First-principles data

According to r2SCAN meta-GGA, a (001) slab of BaAlTaO5 (Cmce) has an ionization energy of 5.47 eV.
At the r2SCAN+rVV10 level, Cu3Sb (P63/mmc) shows a bulk modulus of 117 GPa.
At the r2SCAN meta-GGA level, the (01-14) surface of Pd3Au3Zn2Al4 (P-3m1) shows a surface energy of 1.04 J/m2.
According to r2SCAN meta-GGA, Co2Ni2Pt5 (I4/mmm) has a largest atomic moment of 2.23 μB, a magnetisation of 0.75 T, a size of the spin polarisation at Fermi level of 62 % and a lead of parallel spins over the best other order of 7 meV per magnetic atom.
According to HSE06 hybrid DFT, BaMg2N2 (Pnma) has a calculated band gap of 2.90 eV.
According to r2SCAN+U, SrMn2O8 (Fddd) has a density of 3.65 g/cm³ and an energy above competing phases of 242 meV/atom.
According to revTPSS, CuSbTe (P3m1) has a density of 6.95 g/cm³ and a states at Fermi level of 0.38 per eV per atom.
According to r2SCAN meta-GGA, the (100) surface of Sc8Ag4Ga3Sn (Pm-3m) has a surface energy of 1.57 J/m2.
At the r2SCAN meta-GGA level, a (001) slab of MoSn15Ge16Si31As (P1) shows a surface energy of 1.01 J/m2.
At the r2SCAN, harmonic level, L12 YAl3 (Pm-3m) shows a lowest optical phonon at Γ (negative if imaginary) by r2SCAN of 181 cm⁻¹, a highest phonon at Γ without the LO shift by r2SCAN of 302 cm⁻¹, a lowest phonon among the waves that double the cell (negative if imaginary) by r2SCAN of 111 cm⁻¹, a most imaginary phonon (negative, or 0 if there is none) by r2SCAN of 0 cm⁻¹, a top of the phonon spectrum by r2SCAN of 308 cm⁻¹ and a mean phonon frequency by r2SCAN of 215 cm⁻¹.
According to r2SCAN meta-GGA, Hg4Zr11N10 (C2/m) has an energy of formation of -1.56 eV/atom.
According to r2SCAN meta-GGA, Cu3Al4AsS6 (R3) has an energy of formation of -0.93 eV/atom.
According to RPA, on RPBE's structures, a (001) slab of NiPd2Te2 (C2) (sites: 1) has an adsorption energy of OH in the RPA of 0.99 eV.
According to r2SCAN meta-GGA, HoP5 (P21/m) has a volume of 20.2 Å³/atom.
At the r2SCAN meta-GGA level, Ga3TcN4 (Pmn21) shows a net moment of 0.00 μB/atom.
At the r2SCAN+rVV10 level, Cs2Ba2SrO4 (P-3m1) shows a shear modulus of 14 GPa and a Young's modulus of 38 GPa.
At the r2SCAN meta-GGA level, Sr32O31 (P2/m) shows a volume of 17.6 Å³/atom.
At the r2SCAN meta-GGA level, Al4SiC4 (Pnma) shows a net moment of 0.00 μB/atom.
At the DFT (PBEsol) level, Al4GeP3 (P-4m2) shows a net moment of 0.00 μB/atom.
According to r2SCAN+rVV10, MgHfI3Cl3 (R3) has an energy of formation of -1.62 eV/atom.
At the r2SCAN meta-GGA level, LaTaON2 (Pna21) shows a bulk modulus of 196 GPa.
According to r2SCAN meta-GGA, Hf2Ta4C5 (R-3m) has an energy of formation of -0.85 eV/atom.
At the r2SCAN meta-GGA level, CoCuGe2 (P21) shows a net moment of 0.00 μB/atom.
According to r2SCAN for the defects, against the other code's G0W0 band edges, thenardite-type Cd2SiO4 has a n-type doping limit below G0W0's conduction-band bottom of -0.84 eV.